rutile TiO2 supercell (8 formula units) with 2 V substituting for Ti and 2 N for O, lowest arrangement found, stress-free, space group P1, the ideal rutile cell's axes a ≤ b, single domain at 0 K and fixed strain | r²SCAN+rVV10 with PBEsol's Born charges and ε∞ (remark: this method missed its lab check; the cell is polar, so this may be a frozen ferroelectric's response; undoped rutile TiO2 comes out much too soft) | lowest principal static permittivity 72.0 | middle principal static permittivity 82.7 | highest principal static permittivity 109
rutile TiO2 codoped with 1 Sc_Ti and 1 F_O per 8 f.u., lowest arrangement found, stress-free, space group Imm2, the ideal rutile cell's axes a ≤ b, single domain at 0 K and fixed strain | DFT (LDA) (remark: the same calculation in r2SCAN+rVV10 missed its lab check; undoped rutile TiO2 comes out much too soft) | lowest principal static permittivity 74.6 | middle principal static permittivity 88.0 | highest principal static permittivity 114
Ruddlesden-Popper phase Sr4Ti3O10, (001) film at +0.5% biaxial strain, space group I4/mmm, the ideal Ruddlesden-Popper cell's axes a ≤ b, single domain at 0 K and fixed strain | r²SCAN+rVV10 with PBEsol's Born charges and ε∞ (remark: this method missed its lab check; functionals disagree on whether it's polar) | lowest principal static permittivity 35.9 | middle principal static permittivity 1300 | highest principal static permittivity 2020
perovskite CaTiO3 with 1 Y for Ti and 1 interstitial H in 8 formula units, lowest arrangement found, stress-free, space group P1, pseudocubic axes a ≤ b ≤ c, single domain at 0 K and fixed strain | r²SCAN+rVV10 with PBEsol's Born charges and ε∞ (remark: this method missed its lab check; the cell is polar, so this may be a frozen ferroelectric's response; r2SCAN+rVV10 overestimates undoped CaTiO3's permittivity) | lowest principal static permittivity 34.2 | middle principal static permittivity 54.0 | highest principal static permittivity 136
anatase TiO2, (101) film at -3% biaxial strain, space group C2/m, the ideal anatase cell's axes, single domain at 0 K and fixed strain | r²SCAN+rVV10 with PBEsol's Born charges and ε∞ (remark: this method missed its lab check) | lowest principal static permittivity 22.4 | middle principal static permittivity 36.7 | highest principal static permittivity 64.1
Hf-doped CaTiO3 perovskite (1 Hf replacing Ti per 8 f.u.), stress-free, space group P1, pseudocubic axes a ≤ b ≤ c, single domain at 0 K and fixed strain | r²SCAN+rVV10 with PBEsol's Born charges and ε∞ (remark: this method missed its lab check; functionals disagree on how polar it is; the cell is polar, so this may be a frozen ferroelectric's response; r2SCAN+rVV10 overestimates undoped CaTiO3's permittivity) | lowest principal static permittivity 123 | middle principal static permittivity 140 | highest principal static permittivity 188
rutile TiO2 supercell (8 formula units) with 1 V substituting for Ti and 1 N for O, lowest arrangement found, stress-free, space group Cm, the ideal rutile cell's axes a ≤ b, single domain at 0 K and fixed strain | DFT (LDA) (remark: the same calculation in r2SCAN+rVV10 missed its lab check; the cell is polar, so this may be a frozen ferroelectric's response; undoped rutile TiO2 comes out much too soft) | lowest principal static permittivity 103 | middle principal static permittivity 110 | highest principal static permittivity 192
perovskite-type SrTiO3, (111) film at +2% biaxial strain, space group Cc, pseudocubic axes a ≤ b ≤ c, single domain at 0 K and fixed strain | r²SCAN+rVV10 with PBEsol's Born charges and ε∞ (remark: this method missed its lab check; functionals disagree over twofold along one direction; functionals give different space groups; the cell is polar, so this may be a frozen ferroelectric's response; omits the quantum motion that keeps real SrTiO3 non-polar) | lowest principal static permittivity 67.7 | middle principal static permittivity 99.6 | highest principal static permittivity 241